{"compound": "orthorhombic Cu4GeS2SnTe4", "space_group": "Pmn21", "system": "2/2 superlattice", "method": "HSE06", "average DOS within approximately ±0.4 eV of the Fermi level [states/eV per atom]": 0.142}
{"compound": "TiCo2CuGa2", "space_group": "Amm2", "method": "PBEsol", "average DOS within approximately ±0.4 eV of the Fermi level [states/eV per atom]": 0.598}
{"compound": "SrAuZn", "space_group": "Pnma", "method": "r2SCAN+SOC", "average DOS within approximately ±0.4 eV of the Fermi level [states/eV per atom]": 0.538}
{"compound": "La2NiCuAs2", "space_group": "P-6m2", "method": "r2SCAN", "average DOS within approximately ±0.4 eV of the Fermi level [states/eV per atom]": 0.586, "shear modulus (VRH average) [GPa]": 50.24, "Hill-averaged Young's modulus [GPa]": 128.4, "C11 [GPa]": 179.1, "C12 [GPa]": 79.80, "C13 [GPa]": 54.11}
{"compound": "tetragonal Co4Si4TiZr", "space_group": "P4/mmm", "system": "1/1 superlattice", "method": "BLYP", "average DOS within approximately ±0.4 eV of the Fermi level [states/eV per atom]": 0.617}
{"compound": "cubic Co4CuNb", "space_group": "F-43m", "method": "PBEsol", "average DOS within approximately ±0.4 eV of the Fermi level [states/eV per atom]": 1.256, "electron spin polarization in an energy window around EF [%]": -45.90, "largest atomic spin magnetic moment [μB]": 0.768}
{"compound": "trigonal LuY", "space_group": "P-3m1", "system": "4/4 superlattice", "method": "r2SCAN", "average DOS within approximately ±0.4 eV of the Fermi level [states/eV per atom]": 1.564}
{"compound": "orthorhombic ordered Ta0.5Nb0.5Pd", "space_group": "Pmma", "system": "1/1 superlattice", "method": "LDA", "average DOS within approximately ±0.4 eV of the Fermi level [states/eV per atom]": 0.683}